Computed values

Within HSE06 on r2SCAN geometries, a Ga atom (bonded to 5 O; 3.62 Å from the defect) at an O vacancy (charge +2; the missing O was bonded to 3 Ga; nearest metals Ga at 2.4 Å, Ga at 2.8 Å, Ga at 2.9 Å, Ga at 3.2 Å and Ga at 3.3 Å) in amorphous In-Ga-Zn-O (In:Ga:Zn = 1:4:1) (remark: such values missed their lab check; a learned potential made the glass; includes a lasting rearrangement of the glass) is found to have a gallium-71 quadrupolar coupling C_Q of -16.0 MHz.
A Ga atom (bonded to 4 O; 3.79 Å from the defect) at an O vacancy with one H 4.0 Å away (charge -1; as H on metal; the missing O was bonded to 1 Ga and 2 Zn; the metals nearest to the vacant site are Zn at 1.4 Å, Zn at 1.7 Å, Ga at 2.1 Å, Ga at 3.1 Å and Zn at 3.2 Å) in amorphous Ga-Zn mixed oxide with a molar Ga-to-Zn ratio of 1:2 was studied in HSE06 on r2SCAN geometries (remark: such values missed their lab check; a learned potential made the glass; metals trap two of the electrons, and in HSE06 such forms are almost never as stable as charge +1), where its gallium-71 quadrupolar coupling C_Q equals -19.5 MHz.
A Ga atom (bonded to 4 O; 2.73 Å from the defect) at an O vacancy (charge +2; the missing O was bonded to 2 Ga and 1 Zn; nearest metals Ga at 1.7 Å, Ga at 2.0 Å, Zn at 2.3 Å, Ga at 2.6 Å and Ga at 2.7 Å) in amorphous Ga-Zn mixed oxide with a molar Ga-to-Zn ratio of 1:1 was studied in HSE06 on r2SCAN geometries (remark: such values missed their lab check; a learned potential made the glass), where its gallium-71 quadrupolar coupling C_Q equals -20.8 MHz.
A Ga atom (bonded to 5 O; 3.12 Å from the defect) at interstitial H (charge -1; as H on metal; nearest metals Ga at 1.7 Å, In at 2.1 Å, Ga at 2.5 Å, Ga at 3.1 Å and Ga at 3.4 Å) in amorphous In-Ga mixed oxide with a molar In-to-Ga ratio of 1:2 was studied in LAK on r2SCAN geometries (remark: such values missed their lab check; a learned potential made the glass; usually not the lowest form at this charge), where its gallium-71 quadrupolar coupling C_Q equals 15.5 MHz.
A Ga atom (bonded to 4 O; 3.30 Å from the defect) at interstitial H (charge -1; as H on metal; nearest metals Zn at 1.6 Å, Zn at 1.7 Å, Zn at 2.8 Å, Zn at 3.1 Å and Zn at 3.2 Å) in amorphous Ga-Zn mixed oxide with a molar Ga-to-Zn ratio of 1:5 was studied in r2SCAN (remark: such values missed their lab check; a learned potential made the glass; usually not the lowest form at this charge; includes a lasting rearrangement of the glass), where its gallium-71 quadrupolar coupling C_Q equals 12.4 MHz and its electric field gradient asymmetry parameter equals 0.71.
Within r2SCAN with semicore states, a Ga atom (bonded to 4 O at 1.84 to 1.91 Å) in amorphous In-Ga-Zn-O (In:Ga:Zn = 1:2:1) (defect-free, quenched sample 5) (remark: such values missed their lab check; a learned potential made the glass) is found to have a gallium-71 quadrupolar coupling C_Q of 26.4 MHz.
A Ga atom (neighbours O at 1.90, 1.93, 1.94 and 2.06 Å; H at 1.57 Å; nearest metal Ga at 3.04 Å; 1.57 Å from the defect) at an O vacancy holding one H (charge -1; as H on metal; the missing O was bonded to 1 In and 2 Ga; nearest metals In at 1.5 Å, Ga at 2.1 Å, Ga at 2.1 Å, In at 3.2 Å and Ga at 3.4 Å) in amorphous In-Ga mixed oxide with a molar In-to-Ga ratio of 2:1 was studied in r2SCAN (remark: such values missed their lab check; a learned potential made the glass; the structure isn't a minimum in HSE06; it may ionize in a larger cell; metals trap two of the electrons, and in HSE06 such forms are almost never as stable as charge +1), where its gallium-71 quadrupolar coupling C_Q equals -15.0 MHz and its electric field gradient asymmetry parameter equals 0.37.
A Ga atom (bonded to 4 O; 3.45 Å from the defect) at an O vacancy (charge 0; the missing O was bonded to 3 In and 1 Ga; nearest metals Ga at 1.6 Å, In at 2.0 Å, In at 2.3 Å, In at 2.7 Å and Ga at 3.4 Å) in amorphous In-Ga mixed oxide with a molar In-to-Ga ratio of 3:1 was studied in LAK on r2SCAN geometries (remark: such values missed their lab check; a learned potential made the glass; it may ionize in a larger cell), where its gallium-71 quadrupolar coupling C_Q equals 11.7 MHz.
A Ga atom (bonded to 5 O; to 4 O without the defect; 3.62 Å from the defect) at an O vacancy holding one H (charge +1; as H on metal; the missing O was bonded to 3 Ga; nearest metals Ga at 1.5 Å, Ga at 1.9 Å, Ga at 3.4 Å, Ga at 3.6 Å and Ga at 3.6 Å) in amorphous In-Ga mixed oxide with a molar In-to-Ga ratio of 1:5 was studied in LAK on r2SCAN geometries (remark: such values missed their lab check; a learned potential made the glass; includes a lasting rearrangement of the glass), where its gallium-71 quadrupolar coupling C_Q equals 10.6 MHz.
Within HSE06 on r2SCAN geometries, a Ga atom (bonded to 4 O; 3.75 Å from the defect) at an O vacancy with one H 3.1 Å away (charge -1; as H on metal; the missing O was bonded to 2 Ga and 1 Zn; the metals nearest to the vacant site are In at 1.8 Å, Zn at 2.1 Å, Ga at 2.7 Å, In at 3.0 Å and Ga at 3.1 Å) in amorphous In-Ga-Zn-O (In:Ga:Zn = 1:1:2) (remark: such values missed their lab check; a learned potential made the glass; it may ionize in a larger cell; metals trap two of the electrons, and in HSE06 such forms are almost never as stable as charge +1; the sign means little, as η is near 1) is found to have a gallium-71 quadrupolar coupling C_Q of 17.2 MHz.
A Ga atom (with a share of the trapped electrons; neighbours O at 1.84, 1.91 and 2.00 Å; nearest metal Ga at 2.52 Å; 1.21 Å from the defect) at an O vacancy (charge 0; the missing O was bonded to 2 Ga and 1 Zn; nearest metals Ga at 1.2 Å, Ga at 1.6 Å, Zn at 2.5 Å, Ga at 3.1 Å and Ga at 3.3 Å) in amorphous Ga-Zn mixed oxide with a molar Ga-to-Zn ratio of 5:1 was studied in HSE06 on r2SCAN geometries (remark: such values missed their lab check; a learned potential made the glass; the sign means little, as η is near 1), where its gallium-71 quadrupolar coupling C_Q equals 26.3 MHz and its electric field gradient asymmetry parameter equals 0.90.
Within HSE06 on r2SCAN geometries, a Ga atom (bonded to 5 O; 2.95 Å from the defect) at interstitial H (charge -1; as a hydroxyl; nearest metals In at 2.7 Å, Zn at 2.7 Å, Zn at 2.7 Å, Ga at 2.9 Å and Zn at 3.0 Å) in amorphous In-Ga-Zn-O (In:Ga:Zn = 2:1:2) (remark: such values missed their lab check; a learned potential made the glass; metals trap two of the electrons, and in HSE06 such forms are almost never as stable as charge +1; includes a lasting rearrangement of the glass) is found to have a gallium-71 quadrupolar coupling C_Q of -16.7 MHz.
A Ga atom (bonded to 5 O; 3.26 Å from the defect) at interstitial H (charge -1; as H on metal; nearest metals Ga at 1.6 Å, Zn at 1.8 Å, Ga at 3.1 Å, In at 3.2 Å and Ga at 3.3 Å) in amorphous In-Ga-Zn-O (In:Ga:Zn = 1:3:2) was studied in r2SCAN (remark: such values missed their lab check; a learned potential made the glass; usually not the lowest form at this charge; the sign means little, as η is near 1), where its gallium-71 quadrupolar coupling C_Q equals -18.9 MHz and its electric field gradient asymmetry parameter equals 0.99.
Within LAK on r2SCAN geometries, a Ga atom (bonded to 4 O at 1.81 to 1.95 Å) in amorphous In-Ga-Zn-O (In:Ga:Zn = 2:3:1) (defect-free, quenched sample 7) (remark: such values missed their lab check; a learned potential made the glass) is found to have a gallium-71 quadrupolar coupling C_Q of -26.3 MHz.
Within r2SCAN with semicore states, a Ga atom (bonded to 5 O at 1.87 to 2.07 Å) in amorphous In-Ga-Zn-O (In:Ga:Zn = 4:1:1) (defect-free, quenched sample 6) (remark: such values missed their lab check; a learned potential made the glass) is found to have a gallium-71 quadrupolar coupling C_Q of -19.2 MHz.
A Ga atom (bonded to 4 O; 3.69 Å from the defect) at an O vacancy (charge +2; the missing O was bonded to 1 In and 2 Ga; nearest metals In at 1.9 Å, Ga at 2.2 Å, Ga at 2.7 Å, Ga at 3.4 Å and Ga at 3.5 Å) in amorphous In-Ga-Zn-O (In:Ga:Zn = 3:2:1) was studied in HSE06 on r2SCAN geometries (remark: such values missed their lab check; a learned potential made the glass; includes a lasting rearrangement of the glass), where its gallium-71 quadrupolar coupling C_Q equals -26.3 MHz.
Within LAK on r2SCAN geometries, a Ga atom (bonded to 4 O at 1.80 to 1.93 Å) in amorphous In-Ga-Zn oxide (In:Ga:Zn = 1:3:6) (defect-free, quenched sample 6) (remark: such values missed their lab check; a learned potential made the glass) is found to have a gallium-71 quadrupolar coupling C_Q of -21.2 MHz.
A Ga atom (bonded to 4 O at 1.79 to 1.94 Å) in amorphous In-Ga-Zn-O (In:Ga:Zn = 5:1:3) (defect-free, quenched sample 5) was studied in LAK on r2SCAN geometries (remark: such values missed their lab check; a learned potential made the glass; the sign means little, as η is near 1), where its gallium-71 quadrupolar coupling C_Q equals -20.3 MHz.
Within r2SCAN, a Ga atom (bonded to 4 O; 3.44 Å from the defect) at an O vacancy holding one H (charge +1; as H on metal; the missing O was bonded to 1 In and 2 Ga; nearest metals Ga at 1.9 Å, Ga at 1.9 Å, In at 2.4 Å, In at 3.4 Å and Ga at 3.5 Å) in amorphous In-Ga mixed oxide with a molar In-to-Ga ratio of 1:1 (remark: such values missed their lab check; a learned potential made the glass) is found to have a gallium-71 quadrupolar coupling C_Q of 17.0 MHz and an electric field gradient asymmetry parameter of 0.30.
Within LAK on r2SCAN geometries, a Ga atom (with a share of the trapped electrons; neighbours O at 1.87, 1.88 and 1.92 Å; nearest metal Zn at 2.39 Å; 3.56 Å from the defect) at an O vacancy holding one H (charge -1; as H on metal; the missing O was bonded to 1 In and 3 Zn; nearest metals Zn at 2.0 Å, Zn at 2.2 Å, In at 2.2 Å, Zn at 2.4 Å and Zn at 3.2 Å) in amorphous In-Ga-Zn oxide (In:Ga:Zn = 2:1:3) (remark: such values missed their lab check; a learned potential made the glass; it may ionize in a larger cell; metals trap two of the electrons, and in HSE06 such forms are almost never as stable as charge +1) is found to have a gallium-71 quadrupolar coupling C_Q of -17.5 MHz and an electric field gradient asymmetry parameter of 0.29.
A Ga atom (bonded to 4 O at 1.81 to 1.94 Å) (the lower in coupling of 2 such) in amorphous Ga-Zn mixed oxide with a molar Ga-to-Zn ratio of 2:1 (defect-free, quenched sample 7) was studied in LAK on r2SCAN geometries (remark: such values missed their lab check; a learned potential made the glass), where its gallium-71 quadrupolar coupling C_Q equals 18.4 MHz.
Within HSE06 on r2SCAN geometries, a Ga atom (neighbours O at 1.92, 1.93, 2.00 and 2.09 Å; H at 1.56 Å; nearest metal Ga at 2.92 Å; 1.56 Å from the defect) at an O vacancy with one H 3.0 Å away (charge -1; as H on metal; the missing O was bonded to 3 Ga; the metals nearest to the vacant site are Ga at 1.0 Å, Ga at 1.8 Å, Ga at 2.5 Å, Ga at 3.0 Å and Ga at 3.2 Å) in Ga2O3 with an amorphous structure (remark: such values missed their lab check; a learned potential made the glass; metals trap two of the electrons; includes a lasting rearrangement of the glass) is found to have a gallium-71 quadrupolar coupling C_Q of -27.8 MHz and an electric field gradient asymmetry parameter of 0.10.
A Ga atom (bonded to 4 O; 3.62 Å from the defect) at an O vacancy holding one H (charge -1; as H on metal; the missing O was bonded to 3 In and 1 Zn; nearest metals In at 1.7 Å, Zn at 1.7 Å, In at 2.1 Å, In at 2.5 Å and Ga at 3.6 Å) in InGaZnO4 with an amorphous structure was studied in r2SCAN (remark: such values missed their lab check; a learned potential made the glass; it may ionize in a larger cell; metals trap two of the electrons, and in HSE06 such forms are almost never as stable as charge +1), where its gallium-71 quadrupolar coupling C_Q equals -13.9 MHz and its electric field gradient asymmetry parameter equals 0.81.
A Ga atom (bonded to 4 O; 2.44 Å from the defect) at interstitial H (charge +1; as a hydroxyl; nearest metals Zn at 2.3 Å, Ga at 2.4 Å, Zn at 2.5 Å, Ga at 2.6 Å and Zn at 3.1 Å) in amorphous In-Ga-Zn-O (In:Ga:Zn = 1:1:4) was studied in r2SCAN (remark: such values missed their lab check; a learned potential made the glass; includes a lasting rearrangement of the glass), where its gallium-71 quadrupolar coupling C_Q equals -13.7 MHz and its electric field gradient asymmetry parameter equals 0.84.
Within LAK on r2SCAN geometries, a Ga atom (bonded to 4 O at 1.86 to 1.92 Å) in amorphous In-Ga-Zn oxide (In:Ga:Zn = 2:1:1) (defect-free, quenched sample 8) (remark: such values missed their lab check; a learned potential made the glass) is found to have a gallium-71 quadrupolar coupling C_Q of 14.8 MHz.